Calculated properties

Crystal, Symmetry, Theory, Net magnetic moment [μB per atom]
fluorite CdF2, Fm-3m, r2SCAN, 0.00
rhombohedral RuCuO₃, "R3c, rhombohedral", r2SCAN, 0.60
monoclinic IrSr₃O₅, "C2/c, monoclinic", HSE06, 0.00
monoclinic Rb₂AgO₄N, "P2₁, monoclinic", r2SCAN, 0.00